Simulation summary

According to rev-vdW-DF2 on r2SCAN+rVV10 geometries, one Xe atom in amorphous sp² network of BN (at the bottleneck of one cell, in a ring of 8 B and 8 N atoms, centered 2.3 Å from the nearest atom of the unperturbed glass, shortest contact Xe–B 2.69 Å) (remark: not checked against measurements; the glass is a bond-switching model) has a percolation barrier for permeation through the glass, measured from the free gas of 4.08 eV and a diffusion barrier (highest point on the lowest-barrier path through the glass, relative to the lowest-energy site) of 3.29 eV.
According to rev-vdW-DF2 on r2SCAN+rVV10 geometries, one CH4 molecule in amorphous SiO2 of low density (at one cell's bottleneck, in a ring of 9 Si and 9 O atoms, centred 2.62 Å from the nearest atom of the undisturbed glass, closest contact H to O 2.24 Å) (remark: not checked against measurements; the glass is a bond-switching model) has a percolation barrier for permeation through the glass, measured from the free gas of 0.07 eV and a diffusion barrier (highest point on the lowest-barrier path through the glass, relative to the lowest-energy site) of 0.36 eV.
According to r2SCAN on r2SCAN+rVV10 geometries, one NO molecule in SiCO glass without hydrogen (carbon content 9 at.%, represented by Si42C10O64) (remark: not checked against measurements; the glass is a bond-switching model; the search can miss sites where the gas takes an electron or reacts; in some cells what the saddle joins is unconfirmed, or the top is approximate, as no saddle converged, or the barrier is only a lower bound for its path) has an energy barrier for permeation from the gas phase to the highest saddle point on the most favourable path through the glass, median across 5 simulation cells of 0.51 eV and a median diffusion activation energy ED (5 cells, maximum along the most favourable pathway through the glass, measured from the most stable site) of 0.65 eV.
According to PBE0-D3(BJ) on r2SCAN+rVV10 geometries, one H2 molecule in P2O5-SiO2 glass with an atomic ratio Si:P of 8:1 (model composition Si32P4O74) (one amorphous cell, at its Si9P1O10 ring bottleneck, nearest atom 2.29 Å from the center in the gas-free matrix, minimum penetrant–matrix distance H–O 2.24 Å) (remark: not checked against measurements; the glass is a bond-switching model) has a percolation barrier for permeation through the glass, measured from the free gas of 0.24 eV and a diffusion barrier (highest point on the lowest-barrier path through the glass, relative to the lowest-energy site) of 0.40 eV.
At the PBE0-D3(BJ) on r2SCAN+rVV10 geometries level, one CH4 molecule in organosilicate glass (SiCOH) with one methyl group to three Si (modelled as Si30C10O55H30) (at one cell's bottleneck, centred 1.69 Å from the nearest atom of the undisturbed glass, closest contact H to H 1.99 Å) (remark: not checked against measurements; the glass is a bond-switching model; a lower path may be missing) shows a percolation barrier for permeation through the glass, measured from the free gas of 0.57 eV and a diffusion barrier (highest point on the lowest-barrier path through the glass, relative to the lowest-energy site) of 0.92 eV.
At the r2SCAN on r2SCAN+rVV10 geometries level, one HCl molecule in amorphous Si4O5N2 (remark: not checked against measurements; a learned potential made the glass; for the intact gas, which may also react with the glass; in some cells a lower path may be missing, or the top is approximate, as no saddle converged) shows an energy barrier for permeation from the gas phase to the highest saddle point on the most favourable path through the glass, median across 5 simulation cells of 3.07 eV and a median diffusion activation energy ED (5 cells, maximum along the most favourable pathway through the glass, measured from the most stable site) of 2.96 eV.
At the r2SCAN+rVV10 level, one CO2 molecule in hydrogenated amorphous silicon carbonitride (SiCN:H) with 39% H (modelled as Si36N22C28H54) (at one cell's bottleneck, centred 1.96 Å from the nearest atom of the undisturbed glass, closest contact C to H 2.12 Å) (remark: not checked against measurements; the glass is a bond-switching model; for the intact gas, which may also react with the glass) shows a percolation barrier for permeation through the glass, measured from the free gas of 0.26 eV, a diffusion barrier (highest point on the lowest-barrier path through the glass, relative to the lowest-energy site) of 0.65 eV and a zero-point vibrational energy correction to the permeation barrier height of 0.03 eV.
According to r2SCAN+rVV10, one NO molecule in fluorine-doped silicate glass (SiOF) with 7 at% F (Si36F8O68 supercell) (at the bottleneck of one simulation cell, centered 2.49 Å from the nearest atom of the unperturbed glass, shortest guest–host contact N···F 2.58 Å) (remark: not checked against measurements; the glass is a bond-switching model; the search can miss sites where the gas takes an electron or reacts) has a percolation barrier for permeation through the glass, measured from the free gas of -0.01 eV, a diffusion barrier (highest point on the lowest-barrier path through the glass, relative to the lowest-energy site) of 0.33 eV and a zero-point vibrational energy correction to the permeation barrier height of 0.04 eV.
According to rev-vdW-DF2 on r2SCAN+rVV10 geometries, one HF molecule in porous organosilicate glass (SiCOH) with two methyl groups to three Si (modelled as Si27C18O45H54) (at one cell's bottleneck, centred 2.25 Å from the nearest atom of the undisturbed glass, closest contact F to H 2.40 Å) (remark: not checked against measurements; the glass is a bond-switching model; the top is approximate, as no saddle converged) has a percolation barrier for permeation through the glass, measured from the free gas of -0.23 eV and a diffusion barrier (highest point on the lowest-barrier path through the glass, relative to the lowest-energy site) of 0.25 eV.
According to r2SCAN on r2SCAN+rVV10 geometries, one He atom in amorphous Zr2Al2O7 (remark: not checked against measurements; a learned potential made the glass) has an energy barrier for permeation from the gas phase to the highest saddle point on the most favourable path through the glass, median across 5 simulation cells of 2.01 eV and a median diffusion activation energy ED (5 cells, maximum along the most favourable pathway through the glass, measured from the most stable site) of 1.66 eV.
At the rev-vdW-DF2 on r2SCAN+rVV10 geometries level, one Ar atom in B- and P-doped silica glass with B:P:Si = 3:2:14 (simulated as Si28B6P4O75) (at one cell's bottleneck, in a ring of 5 Si, 3 B, 2 P and 10 O atoms, centred 1.95 Å from the nearest atom of the undisturbed glass, closest contact Ar to B 2.56 Å) (remark: not checked against measurements; the glass is a bond-switching model) shows a percolation barrier for permeation through the glass, measured from the free gas of 1.35 eV and a diffusion barrier (highest point on the lowest-barrier path through the glass, relative to the lowest-energy site) of 1.52 eV.
According to r2SCAN+rVV10, one He atom in InGaZnO4 in the amorphous state (site: bottleneck of one cell, ring atoms: 3 Ga, 2 In, 1 Zn, 6 O, center to nearest atom of undisturbed glass: 1.22 Å, closest contact: He–O 2.02 Å) (remark: not checked against measurements; a learned potential made the glass; bonds of the glass change) has a percolation barrier for permeation through the glass, measured from the free gas of 1.49 eV, a diffusion barrier (highest point on the lowest-barrier path through the glass, relative to the lowest-energy site) of 1.43 eV and a zero-point vibrational energy correction to the permeation barrier height of 0.07 eV.
According to r2SCAN+rVV10, one Ar atom in non-crystalline SiBCN with 8 atom % H (represented by Si28B24N54C8H10) (bottleneck ring of one model cell (3 Si, 4 B, 1 C, 6 N), center-to-nearest-atom distance 1.37 Å in the undisturbed glass, minimum contact distance 2.17 Å (Ar···H)) (remark: not checked against measurements; the glass is a bond-switching model) has a percolation barrier for permeation through the glass, measured from the free gas of 2.39 eV, a diffusion barrier (highest point on the lowest-barrier path through the glass, relative to the lowest-energy site) of 2.73 eV and a zero-point vibrational energy correction to the permeation barrier height of 0.03 eV.
According to r2SCAN on r2SCAN+rVV10 geometries, one He atom in HfO2 in the amorphous state (remark: not checked against measurements; a learned potential made the glass; in some cells the top is approximate, as no saddle converged) has an energy barrier for permeation from the gas phase to the highest saddle point on the most favourable path through the glass, median across 5 simulation cells of 2.01 eV and a median diffusion activation energy ED (5 cells, maximum along the most favourable pathway through the glass, measured from the most stable site) of 1.59 eV.
At the r2SCAN on r2SCAN+rVV10 geometries level, one N2 molecule in HfSiO4 in the amorphous state (at the bottleneck of one simulation cell, centered 1.55 Å from the nearest atom of the unperturbed glass, shortest guest–host contact N···O 2.42 Å) (remark: not checked against measurements; a learned potential made the glass; bonds of the glass change; what the saddle joins is unconfirmed; the top is approximate, as no saddle converged) shows a percolation barrier for permeation through the glass, measured from the free gas of 2.18 eV and a diffusion barrier (highest point on the lowest-barrier path through the glass, relative to the lowest-energy site) of 1.91 eV.
At the rev-vdW-DF2 on r2SCAN+rVV10 geometries level, one NO molecule in hydrogenated amorphous silicon carbide (SiC:H) with 42% H (modelled as Si40C44H60) (at one cell's bottleneck, centred 1.58 Å from the nearest atom of the undisturbed glass, closest contact N to H 1.41 Å) (remark: not checked against measurements; the glass is a bond-switching model; the search can miss sites where the gas takes an electron or reacts; for the intact gas, which may also react with the glass; what the saddle joins is unconfirmed; the gas is partly an ion, which semilocal DFT favours; the top is approximate, as no saddle converged) shows a percolation barrier for permeation through the glass, measured from the free gas of 0.58 eV and a diffusion barrier (highest point on the lowest-barrier path through the glass, relative to the lowest-energy site) of 0.87 eV.
According to rev-vdW-DF2 on r2SCAN+rVV10 geometries, one Ne atom in hydrogenated amorphous silicon, with 10% H (modelled as H12Si108) (remark: not checked against measurements; a learned potential made the glass; in some cells the top is approximate, as no saddle converged) has an energy barrier for permeation from the gas phase to the highest saddle point on the most favourable path through the glass, median across 5 simulation cells of 2.09 eV and a median diffusion activation energy ED (5 cells, maximum along the most favourable pathway through the glass, measured from the most stable site) of 1.86 eV.